Calculated properties

When an N atom (bonded to 2 H and C, and to Si of the surface) of intact adsorbed aniline on dried amorphous SiO2, with strained, exposed Si and 1.4 free OH per nm² (coverage 0.69 per nm²) is calculated with PBEsol ΔSCF on r²SCAN+rVV10 geometries (remark: not checked against measurements; one small patch, and a learned potential made the glass; the surface is metastable, as it has a lower form), the N 1s binding energy shift relative to N bonded to 2 H and C in gas-phase aniline is 2.26 eV.
We ran HSE06 ΔSCF on r²SCAN+rVV10 geometries on an N atom (in C4H11NSi; bonded to 2 C and Si, and to Si of the surface) of reacted SiMe3(NMe2) (split into C4H11NSi (on N and Si), H (on N) and CH3 (on Si)) on bare β-Si₃N₄ (0001) surface (adsorbed at an areal density of 0.67/nm²) (remark: not checked against measurements; the surface is metastable, as it has a lower form; other products may be lower) and found that its XPS chemical shift of N 1s with respect to N bonded to 2 C and one Si in gaseous (dimethylamino)trimethylsilane is 2.83 eV.
When an N atom (bonded to 2 C and Si) of intact adsorbed SiMe2(NMe2)2 on a-HfO₂ (6.7 OH/nm²) (adsorbed at an areal density of 0.84/nm²) is calculated with r²SCAN ΔSCF on r²SCAN+rVV10 geometries (remark: not checked against measurements; one small patch, and a learned potential made the glass), the N 1s XPS chemical shift vs. N bonded to 2 C and one Si in gas-phase BDMADMS is -0.41 eV, the N 1s BE shift (initial-state only, vs. N bound to 2 C and Si in (Me2N)2SiMe2 gas) is 0.48 eV and the screening contribution to ΔBE(N 1s) relative to N bonded to 2 C and Si in gaseous (CH3)2Si[N(CH3)2]2 is -0.89 eV.
We ran HSE06 ΔSCF on r²SCAN geometries on a nitrogen–nitrogen defect pair (N_O–N_O) in sinoite (Si₂N₂O) (charge 0, atom: N with 1 N at 1.57 Å and 2 Si at 1.74 Å, part of the defect) (remark: such values missed their lab check) and found that its ΔBE(N 1s) vs. defect-free bulk is 0.57 eV.